Crystal & Symmetry & System & Functional & Remark & Result & observed \\
\hline
Ti3V2C2N3 & R3m & +1.8% shear strain between [0001] and [1-100] & DFT (LDA) & - & D(E) averaged from about 0.2 eV below to about 0.2 eV above E$_{F}$ 0.443 states/eV per atom; strain energy 2.214 meV per atom; σ$_{shear}$ 4.419 GPa & - \\
PbGeCSe & P3m1, no. 156 & on the lattice of PbSnCSe & r2SCAN+rVV10 & doubtful & D(E) averaged from about 0.2 eV below to about 0.2 eV above E$_{F}$ 0.075 states/eV per atom & - \\
hafnium nitride (HfN) & P6$_{3}$/mmc, no. 194 & - & rSCAN & - & D(E) averaged from about 0.2 eV below to about 0.2 eV above E$_{F}$ 0.317 states/eV per atom; average v$_{F}$ 6.331 10⁵ m/s & - \\
TiReS$_{2}$Se$_{2}$ & P-6m2, no. 187 & - & rev-vdW-DF2 & - & D(E) averaged from about 0.2 eV below to about 0.2 eV above E$_{F}$ 0.578 states/eV per atom & - \\
ordered Nb$_{0.25}$Ta$_{0.75}$P & Pm, no. 6 & - & PW91 & - & D(E) averaged from about 0.2 eV below to about 0.2 eV above E$_{F}$ 0.397 states/eV per atom & - \\
intermetallic MoNi$_{3}$ & Pmmn, no. 59 & +1.5% shear strain between [010] and [001] & DFT (LDA) & - & D(E) averaged from about 0.2 eV below to about 0.2 eV above E$_{F}$ 0.778 states/eV per atom & - \\
half-Heusler IrMnSb & F-43m & +2.4% uniaxial strain along [001], other dimensions held & DFT-PBEsol & - & D(E) averaged from about 0.2 eV below to about 0.2 eV above E$_{F}$ 0.483 states/eV per atom; average v$_{F}$ 4.083 10⁵ m/s; near-E$_{F}$ spin polarization 51.05 %; largest local spin magnetic moment μ$_{spin}$ 3.264 μ_B; strain energy 6.631 meV per atom; uniaxial stress (tension positive) 4.684 GPa & - \\
SnSi$_{2}$CGe$_{2}$ & Imm2, no. 44 & - & TPSS & - & D(E) averaged from about 0.2 eV below to about 0.2 eV above E$_{F}$ 0.237 states/eV per atom & - \\
lithium molybdenum nitride (LiMoN$_{2}$) & R3m, no. 160 & - & DFT-r2SCAN & - & D(E) averaged from about 0.2 eV below to about 0.2 eV above E$_{F}$ 0.610 states/eV per atom; average v$_{F}$ 3.031 10⁵ m/s & - \\
intermetallic ScCoGa$_{5}$ & P4/mmm, no. 123 & on the lattice of YCoGa5 & DFT-PBE & - & D(E) averaged from about 0.2 eV below to about 0.2 eV above E$_{F}$ 0.337 states/eV per atom & - \\
RuCo$_{3}$Ge$_{2}$Si$_{2}$ & Cm, no. 8 & -3% biaxial strain in the (001) plane, other dimensions held & DFT-PBEsol & - & D(E) averaged from about 0.2 eV below to about 0.2 eV above E$_{F}$ 0.528 states/eV per atom; strain energy 33.92 meV per atom; average of the two in-plane principal stresses (tension taken as positive) -15.37 GPa & - \\
BiIn$_{3}$PAs$_{3}$ & Amm2, no. 38 & on the lattice of TlIn3PAs3 & DFT (LDA) & - & D(E) averaged from about 0.2 eV below to about 0.2 eV above E$_{F}$ 0.241 states/eV per atom & - \\
gold copper phosphide (AuCuP) & P4/nmm, no. 129 & - & DFT-PBE & - & D(E) averaged from about 0.2 eV below to about 0.2 eV above E$_{F}$ 0.372 states/eV per atom & - \\
intermetallic MnFe$_{3}$ & C2/m, no. 12 & - & DFT (LDA) & - & D(E) averaged from about 0.2 eV below to about 0.2 eV above E$_{F}$ 1.623 states/eV per atom; average v$_{F}$ 2.944 10⁵ m/s; largest local spin magnetic moment μ$_{spin}$ 0.000 μ_B & - \\
face-centered cubic Cs & - & - & DFT-PBEsol & - & D(E) averaged from about 0.2 eV below to about 0.2 eV above E$_{F}$ 1.248 states/eV per atom; average v$_{F}$ 5.400 10⁵ m/s; G$_{Hill}$ 0.81 GPa; Young's modulus (Voigt–Reuss–Hill average) 2.15 GPa; single-crystal elastic constant C11 2.44 GPa; single-crystal elastic constant C12 1.88 GPa & Cs (bcc, Im-3m): shear modulus 0.65 GPa (298 K), Young's modulus 1.72 GPa \\
Hf$_{2}$ZrCN$_{2}$ & Imm2, no. 44 & +2% biaxial strain in the (001) plane & DFT (LDA) & - & D(E) averaged from about 0.2 eV below to about 0.2 eV above E$_{F}$ 0.266 states/eV per atom; strain energy 16.49 meV per atom; average of the two in-plane principal stresses (tension taken as positive) 11.14 GPa & - \\